With HSE06 on r²SCAN geometries, we obtain for an O atom (bonded to 4 In at 2.07 to 2.32 Å) in amorphous In-Ga-Zn oxide (In:Ga:Zn = 2:2:1) (defect-free, quenched sample 7) (remark: such values missed their lab check; a learned potential made the glass) a ¹⁷O QCC (C_Q) of 1.57 MHz. Calculations on an O atom (bonded to 2 In and 1 Ga; 2.65 Å from the defect) at an O vacancy (charge +2; the missing O was bonded to 2 In and 1 Ga; nearest metals In at 2.4 Å, In at 2.5 Å, Ga at 2.9 Å, Ga at 3.0 Å and Zn at 3.1 Å) in a-InGaZnO4 (low density, 5.53 g/cc) with LAK on r²SCAN geometries (remark: such values missed their lab check; a learned potential made the glass) yield a ¹⁷O QCC (C_Q) of 4.46 MHz. Calculations on an O atom (bonded to 1 In and 2 Ga; 2.18 Å from the defect) at interstitial H (charge +1; as a hydroxyl; nearest metals In at 2.4 Å, In at 2.5 Å, In at 2.6 Å, Ga at 3.1 Å and In at 3.1 Å) in amorphous In-Ga-Zn-O (In:Ga:Zn = 3:1:1) with HSE06 on r²SCAN geometries (remark: such values missed their lab check; a learned potential made the glass) yield a ¹⁷O QCC (C_Q) of 3.98 MHz. With LAK on r²SCAN geometries, we obtain for an O atom (bonded to 4 Zn; 3.06 Å from the defect) at interstitial H (charge +1; as a hydroxyl; nearest metals Zn at 2.4 Å, Zn at 2.6 Å, Zn at 2.6 Å, Zn at 2.6 Å and Zn at 2.7 Å) in non-crystalline Ga-Zn oxide of metal composition Ga:Zn = 1:5 (remark: such values missed their lab check; a learned potential made the glass) a ¹⁷O QCC (C_Q) of -1.09 MHz. Calculations on an O atom (bonded to 2 In and 1 Ga; 3.41 Å from the defect) at an O vacancy holding one H (charge +1; as H on metal; the missing O was bonded to 2 In and 1 Ga; nearest metals Ga at 1.6 Å, In at 2.1 Å, In at 2.9 Å, In at 3.1 Å and Ga at 3.2 Å) in amorphous In-Ga-Zn-O (In:Ga:Zn = 4:2:3) with HSE06 on r²SCAN geometries (remark: such values missed their lab check; a learned potential made the glass) yield a ¹⁷O QCC (C_Q) of 5.87 MHz. With r²SCAN, we obtain for an O atom (bonded to 1 In, 1 Ga and 2 Zn; 3.93 Å from the defect) at interstitial H (charge -1; as a hydroxyl; nearest metals Zn at 2.4 Å, In at 2.5 Å, Zn at 2.7 Å, Zn at 2.7 Å and In at 2.9 Å) in amorphous In-Ga-Zn-O (In:Ga:Zn = 2:1:2) (remark: such values missed their lab check; a learned potential made the glass; metals trap two of the electrons, and in HSE06 such forms are almost never as stable as charge +1; includes a lasting rearrangement of the glass) a ¹⁷O QCC (C_Q) of 1.23 MHz and a quadrupolar asymmetry of 0.61. Calculations on an O atom (bonded to 3 In; 3.28 Å from the defect) at an O vacancy (charge 0; the missing O was bonded to 4 In; nearest metals In at 1.6 Å, In at 2.1 Å, In at 2.1 Å and In at 2.7 Å) in amorphous In2O3 with LAK on r²SCAN geometries (remark: such values missed their lab check; a learned potential made the glass; it may ionize in a larger cell) yield a ¹⁷O QCC (C_Q) of 5.01 MHz. With LAK on r²SCAN geometries, we obtain for an O atom (bonded to 2 In, 1 Ga and 1 Zn; 3.94 Å from the defect) at an O vacancy (charge 0; the missing O was bonded to 4 In; nearest metals In at 1.7 Å, In at 2.1 Å, In at 2.2 Å, In at 2.4 Å and Ga at 3.4 Å) in amorphous In-Ga-Zn-O (In:Ga:Zn = 3:1:2) (remark: such values missed their lab check; a learned potential made the glass; includes a lasting rearrangement of the glass; the sign means little, as η is near 1) a ¹⁷O QCC (C_Q) of -3.01 MHz. Calculations on an O atom (bonded to 3 Ga and 1 Zn; 3.53 Å from the defect) at interstitial H (charge -1; as a hydroxyl; nearest metals Zn at 2.6 Å, Ga at 2.6 Å, Ga at 2.7 Å, In at 3.3 Å and In at 3.3 Å) in amorphous In-Ga-Zn-O (In:Ga:Zn = 1:3:2) with LAK on r²SCAN geometries (remark: such values missed their lab check; a learned potential made the glass; metals trap two of the electrons, and in HSE06 such forms are almost never as stable as charge +1) yield a ¹⁷O QCC (C_Q) of -1.97 MHz. With HSE06 on r²SCAN geometries, we obtain for an O atom (bonded to 2 In and 1 Ga; 3.23 Å from the defect) at an O vacancy (charge +2; the missing O was bonded to 2 In and 1 Ga; nearest metals In at 2.2 Å, In at 2.2 Å, Ga at 2.3 Å, Ga at 3.5 Å and Ga at 3.5 Å) in amorphous In-Ga oxide (In:Ga = 1:1) (remark: such values missed their lab check; a learned potential made the glass) a ¹⁷O QCC (C_Q) of 4.78 MHz. Calculations on an O atom (bonded to 2 In and 1 Ga; 2.47 Å from the defect) at an O vacancy holding one H (charge -1; as H on metal; the missing O was bonded to 3 In; nearest metals In at 1.9 Å, In at 2.2 Å, In at 2.4 Å, In at 2.5 Å and Ga at 3.6 Å) in amorphous In-Ga-Zn-O (In:Ga:Zn = 5:1:6) with HSE06 on r²SCAN geometries (remark: such values missed their lab check; a learned potential made the glass; it may ionize in a larger cell; metals trap two of the electrons, and in HSE06 such forms are almost never as stable as charge +1; includes a lasting rearrangement of the glass) yield a ¹⁷O QCC (C_Q) of 5.41 MHz. Calculations on an O atom (bonded to 2 In and 2 Zn at 1.98 to 2.24 Å) in non-crystalline In-Zn oxide of metal composition In:Zn = 1:5 (pristine structure from quench run 1) with LAK on r²SCAN geometries (remark: such values missed their lab check; a learned potential made the glass) yield a ¹⁷O QCC (C_Q) of -3.10 MHz. With r²SCAN, we obtain for an O atom (bonded to 2 Ga and 1 Zn; 2.81 Å from the defect) at an O vacancy holding one H (charge -1; as H on metal; the missing O was bonded to 3 Ga; nearest metals Ga at 1.8 Å, Ga at 2.4 Å, Ga at 2.5 Å, Ga at 2.6 Å and Zn at 3.0 Å) in non-crystalline Ga-Zn oxide of metal composition Ga:Zn = 2:1 (remark: such values missed their lab check; a learned potential made the glass; metals trap two of the electrons, and in HSE06 such forms are almost never as stable as charge +1) a ¹⁷O QCC (C_Q) of 5.44 MHz and a quadrupolar asymmetry of 0.67. With LAK on r²SCAN geometries, we obtain for an O atom (bonded to 3 Ga; 2.32 Å from the defect) at an O vacancy holding one H (charge +1; as H on metal; the missing O was bonded to 3 Ga; nearest metals Ga at 1.7 Å, Ga at 1.8 Å, Ga at 2.4 Å, Ga at 3.0 Å and Ga at 3.1 Å) in Ga2O3 in the amorphous phase (remark: such values missed their lab check; a learned potential made the glass; includes a lasting rearrangement of the glass) a ¹⁷O QCC (C_Q) of 3.98 MHz. Calculations on an O atom (bonded to 3 In and 1 Zn; 3.64 Å from the defect) at an O vacancy holding one H (charge -1; as H on metal; the missing O was bonded to 3 In; nearest metals In at 1.9 Å, In at 2.0 Å, In at 2.4 Å, In at 2.7 Å and Zn at 4.0 Å) in non-crystalline In-Zn oxide of metal composition In:Zn = 5:1 with HSE06 on r²SCAN geometries (remark: such values missed their lab check; a learned potential made the glass; the structure isn't a minimum in HSE06; it may ionize in a larger cell; metals trap two of the electrons, and in HSE06 such forms are almost never as stable as charge +1) yield a ¹⁷O QCC (C_Q) of -2.98 MHz. Calculations on an O atom (bonded to 1 In and 3 Zn; 3.13 Å from the defect) at interstitial H (charge +1; as a hydroxyl; nearest metals Zn at 2.6 Å, In at 2.6 Å, In at 2.8 Å, Zn at 2.8 Å and Ga at 3.0 Å) in amorphous In-Ga-Zn-O (In:Ga:Zn = 1:1:2) with HSE06 on r²SCAN geometries (remark: such values missed their lab check; a learned potential made the glass; the sign means little, as η is near 1) yield a ¹⁷O QCC (C_Q) of -0.99 MHz. With r²SCAN, we obtain for an O atom (neighbours Ga at 1.86 Å (which has 4 O), Ga at 1.88 Å (4 O), Zn at 2.02 Å (4 O); 3.78 Å from the defect) at an O vacancy (charge 0; the missing O was bonded to 1 Ga and 2 Zn; nearest metals Zn at 1.4 Å, Ga at 1.5 Å, Zn at 2.2 Å, Ga at 3.2 Å and Ga at 3.5 Å) in amorphous Ga-Zn oxide (Ga:Zn = 1:2) (remark: such values missed their lab check; a learned potential made the glass; the sign means little, as η is near 1) a ¹⁷O QCC (C_Q) of -4.34 MHz and a quadrupolar asymmetry of 0.97. With LAK on r²SCAN geometries, we obtain for an O atom (bonded to 1 Ga and 3 Zn; 3.51 Å from the defect) at an O vacancy holding one H (charge -1; as H on metal; the missing O was bonded to 3 Ga; nearest metals Ga at 1.8 Å, Ga at 2.0 Å, Ga at 2.3 Å, In at 2.8 Å and Ga at 2.9 Å) in amorphous In-Ga-Zn-O (In:Ga:Zn = 1:4:1) (remark: such values missed their lab check; a learned potential made the glass; metals trap two of the electrons, and in HSE06 such forms are almost never as stable as charge +1; includes a lasting rearrangement of the glass) a ¹⁷O QCC (C_Q) of 3.35 MHz.